Calculated properties

Crystal & Symmetry & Theory & Density of states within about 0.4 eV of the Fermi energy [states/eV per atom] \\
\hline
Hf2NbN3 & Immm & PBE & 0.320 \\